DFT results

When the (100) surface of Ga4As2O9 in Cccm, No. 66 is calculated with r²SCAN, the surface energy is 0.84 J/m². When (H3O)NH4Ge2Cl6 in R3, No. 146 is calculated with r2SCAN+rVV10, the computed band gap is 3.64 eV. When RbSrAuTe in P4/mmm is calculated with r²SCAN, the bulk modulus is 23 GPa. When LiCu2SbS4 in I-42m is calculated with the study of doping limits (r2SCAN, against HSE06's band edges), the p-type doping limit above the valence-band top is -0.49 eV and the n-type doping limit below the conduction-band bottom is 0.18 eV. When KTa30W4Sb4 in P4/mmm is calculated with r2SCAN+rVV10, the density is 14.66 g/cm³, the energy above competing phases is 73 meV/atom, the cohesive energy is 7.66 eV/atom and the states at Fermi level is 0.89 per eV per atom. When Li3Zn4NbS8 in P-4 is calculated with HSE, the computed band gap is 1.87 eV. When WReOs2 in Cmcm, No. 63 is calculated with r²SCAN, the density is 21.28 g/cm³, the energy above competing phases is 68 meV/atom, the cohesive energy is 7.94 eV/atom and the states at Fermi level is 0.77 per eV per atom. When Sr3La2Co4FeO15 in R3m, No. 160 is calculated with r²SCAN, the density is 6.43 g/cm³, the energy above competing phases is 40 meV/atom, the cohesive energy is 5.44 eV/atom and the states at Fermi level is 0.07 per eV per atom. When TlAl3(BO3)4 in C2/c is calculated with HSE, the computed least direct gap is 3.77 eV. We ran GGA-PBEsol on Hf8Ti8C7N8 in R-3m and found that its volume is 11.1 Å³ per atom. We ran r²SCAN on CsHf3N4 in R-3m, No. 166 and found that its shear modulus is 92 GPa and its Young's modulus is 231 GPa. When VSbO5 in P2_1/c, No. 14 is calculated with r2SCAN+U+rVV10, the density is 5.57 g/cm³ and the energy above competing phases is 30 meV/atom.